Simulation summary

[r2SCAN] monoclinic ordered Sn0.25Si0.25Ge0.5 [Pm, No. 6], uniaxially strained by -1% along [010]: softest optical mode frequency at q = 0 (negative if unstable) = 49.13 1/cm
[TPSS] Heusler InNi2Mg: mean density of states in a window of roughly ±0.2 eV centred on E_F = 0.602 states/eV per atom, mean Fermi velocity ⟨v_F⟩ = 5.676 10⁵ m/s
[PET-OMat-S (machine-learned potential)] hexagonal dinickel germanide (Ni2Ge) [P63/mmc, No. 194], +1% biaxial strain parallel to (11-20), zero out-of-plane strain (remark: without LO-TO splitting): top zone-centre optical mode = 284 1/cm
[r2SCAN] rhombohedral PtPdF6 [R-3, No. 148], uniaxially strained by -1% along [0001]: computed energy gap = 0.00 eV